Computed values

| Formula | Symmetry | System | Method | Remark | Result |
|---|---|---|---|---|---|
| cubic AlNi | No. 221 | freestanding 1.07-nm-thick (111)-oriented thin film, 13 atomic layers, both faces Al-terminated | PBEsol on rescaled r2SCAN geometries | not checked against measurements | energy per atom relative to the bulk crystal at 0 K (excess atoms referenced to Al metal) 0.223 eV/atom; E_excess/A_nominal at 0 K (surplus atoms vs. metallic Al) 1.63 J/m2 |
| cubic Ta | No. 229 | suspended 0.83 nm diameter [110]-oriented nanowire, 14 atoms per repeat | r2SCAN | not checked against measurements; magnetic here, unlike the bulk, perhaps spuriously | formation energy per atom relative to the parent bulk crystal at 0 K 1.582 eV/atom; excess energy normalized by the nominal surface area at 0 K 2.91 J/m2 |
| hexagonal TaN | No. 187 | suspended 0.75 nm diameter [2-1-10]-oriented nanowire, 12 atoms per repeat, as Ta6N6 | RPBE on rescaled r2SCAN geometries | not checked against measurements | formation energy per atom relative to the parent bulk crystal at 0 K 1.044 eV/atom; excess energy normalized by the nominal surface area at 0 K 2.86 J/m2 |
| tetragonal Mo2N | No. 141 | freestanding 0.64-nm-thick (100)-oriented thin film, 3 atomic layers | r2SCAN | not checked against measurements | formation energy per atom relative to the parent bulk crystal at 0 K 0.475 eV/atom; excess energy normalized by the nominal surface area at 0 K 2.03 J/m2 |
| cubic Au | No. 225 | freestanding 3.1-nm-thick (100)-oriented thin film, 15 atomic layers | RPBE on rescaled r2SCAN geometries | not checked against measurements | formation energy per atom relative to the parent bulk crystal at 0 K 0.048 eV/atom; excess energy normalized by the nominal surface area at 0 K 0.65 J/m2 |
| TiN | Fm-3m | free-standing 4.02 nm thick (100) film, 19 atomic layers | r2SCAN | not checked against measurements | formation energy per atom relative to the parent bulk crystal at 0 K 0.043 eV/atom; excess energy normalized by the nominal surface area at 0 K 1.47 J/m2 |
| cubic AlRh | No. 221 | freestanding 1.12-nm-thick (111)-oriented thin film, 13 atomic layers, both faces Al-terminated | PBEsol on rescaled r2SCAN geometries | not checked against measurements | energy per atom relative to the bulk crystal at 0 K (excess atoms referenced to Al metal) 0.248 eV/atom; E_excess/A_nominal at 0 K (surplus atoms vs. metallic Al) 1.69 J/m2 |
| tetragonal TiAl3 | No. 139 | freestanding 0.64-nm-thick (001)-oriented thin film, D022 structure, 3 atomic layers, both faces Al-terminated | RPBE on rescaled r2SCAN geometries | not checked against measurements | energy per atom relative to the bulk crystal at 0 K (excess atoms referenced to Al metal) 0.352 eV/atom; E_excess/A_nominal at 0 K (surplus atoms vs. metallic Al) 1.13 J/m2 |
| hexagonal Co | No. 194 | freestanding 0.2-nm-thick (0001)-oriented thin film, 1 atomic layer | PBEsol | not checked against measurements | formation energy per atom relative to the parent bulk crystal at 0 K 1.759 eV/atom; excess energy normalized by the nominal surface area at 0 K 2.70 J/m2 |
| MoSi2 | I4/mmm | free-standing 1.13 nm thick (110) film, 5 atomic layers | r2SCAN | not checked against measurements | formation energy per atom relative to the parent bulk crystal at 0 K 0.338 eV/atom; excess energy normalized by the nominal surface area at 0 K 2.30 J/m2 |
| hexagonal Ru | No. 194 | suspended 1.22 nm diameter [0001]-oriented nanowire, 37 atoms per repeat | PBEsol on rescaled r2SCAN geometries | not checked against measurements | formation energy per atom relative to the parent bulk crystal at 0 K 1.036 eV/atom; excess energy normalized by the nominal surface area at 0 K 3.79 J/m2 |
| tetragonal TaAs | No. 109 | freestanding 0.69-nm-thick (100)-oriented thin film, 4 atomic layers | RPBE on rescaled r2SCAN geometries | not checked against measurements | formation energy per atom relative to the parent bulk crystal at 0 K 0.633 eV/atom; excess energy normalized by the nominal surface area at 0 K 1.97 J/m2 |
| hexagonal Os | No. 194 | freestanding 0.41-nm-thick (11-20)-oriented thin film, 3 atomic layers | PBEsol on rescaled r2SCAN geometries | not checked against measurements | formation energy per atom relative to the parent bulk crystal at 0 K 1.770 eV/atom; excess energy normalized by the nominal surface area at 0 K 4.18 J/m2 |
| hexagonal VSi2 | No. 180 | freestanding 0.21-nm-thick (0001)-oriented thin film, 1 atomic layer | PBEsol on rescaled r2SCAN geometries | not checked against measurements | formation energy per atom relative to the parent bulk crystal at 0 K 1.720 eV/atom; excess energy normalized by the nominal surface area at 0 K 2.33 J/m2 |
| cubic W | No. 229 | freestanding 0.63-nm-thick (100)-oriented thin film, 4 atomic layers | RPBE on rescaled r2SCAN geometries | not checked against measurements | formation energy per atom relative to the parent bulk crystal at 0 K 1.203 eV/atom; excess energy normalized by the nominal surface area at 0 K 3.77 J/m2 |
| cubic Ag | No. 225 | freestanding 0.47-nm-thick (111)-oriented thin film, 2 atomic layers | r2SCAN | not checked against measurements | formation energy per atom relative to the parent bulk crystal at 0 K 0.411 eV/atom; excess energy normalized by the nominal surface area at 0 K 0.90 J/m2 |